* cubic Ni2GeS4 [Fd-3m, No. 227], -1.5% biaxial strain in the (001) plane: PET-OMat-S (machine-learned potential) volume 17.1 Å³/atom
* monoclinic VHf2SSe5 [Cm, No. 8]: rev-vdW-DF2 volume 22.6 Å³/atom